compound	system	theory	remark	isotropic part of the ¹⁷O hyperfine tensor [MHz]	¹⁷O axial hyperfine parameter b with A∥ = a + 2b [MHz]	Voronoi spin population of the atom [electrons]
monoclinic hafnia	Al–H complex (Al_Hf–H_i), charge +1, spin 1/2, about C1 symmetry, nucleus: O with 3 Hf at 2.05 to 2.15 Å, 2.61 Å from the atom with the most spin	PBEsol on HSE06 geometries	a lower, rearranged state exists	-9.16	-18.9	0.122